Calculated properties

Calculations on the initial uptake of tetraisopropoxohafnium with no inhibitor on W(110) (bare) against a-Si3N4 terminated by NH2 at 4.3 per nm² and NH at 4.3 per nm² (precursor at 10 Pa) with transition-state theory on optB88-vdW//r2SCAN+rVV10 (no better than guessing on published processes) (remark: r2SCAN+rVV10 missed its lab check on sticking probabilities; first steps on ideal surfaces, not a film's selectivity; one patch of a glass that a learned potential made; the slab has a lower form; this approach missed its lab check on selectivity; uptake on W(110) may be too high) yield a log10 of the ratio of the uptake rate on W(110) to that on Si3N4 at 150 °C of 0.0, a log10 of the ratio of the uptake rate on W(110) to that on Si3N4 at 250 °C of 0.0 and a log10 of the ratio of the uptake rate on W(110) to that on Si3N4 at 350 °C of 0.2.